Crystal  Space group  Case  Method  Remark  Result
triclinic manganese oxyhydroxide  P1  -  r2SCAN+U+rVV10  the magnetic order is undecided  energy change from FM to the most stable non-FM ordering 0.0 meV per magnetic atom
Bi3Al2Te3Br6Cl3  Cm  no spin  r2SCAN+D4  -  E_form -0.98 eV atom⁻¹
hexagonal Ba₃CoI₂O₃  P-6m2  -  r2SCAN+U  -  mean atomic volume 27.2 Å^3/atom
CsPb3O6  Cm  -  r²SCAN  -  density ρ 6.36 g/cc; E_hull (compound itself excluded from the hull) 29 meV/atom; cohesive energy Ec 3.71 eV atom⁻¹; electronic density of states at the Fermi level N(EF) 0.12 per eV per atom
hexagonal AuRhSn₂Th₂  P6₃mc  -  r²SCAN  -  mean atomic volume 25.8 Å^3/atom
Sc2RhSi2  C2/c  -  r²SCAN  -  mean atomic volume 16.8 Å^3/atom
HgPdV2S4  C2/m  double counting: fixed, kelvin: 600  PBEsol+DMFT at 600 K with a fixed double counting  -  percentage of magnetic-ion-derived states at the poorer edge of the DMFT gap Eg, reported as 0 if Eg is zero or set by a wide band 0.0 %
monoclinic Cl₅OP  Cm  -  PBE+D3  -  density ρ 1.86 g/cc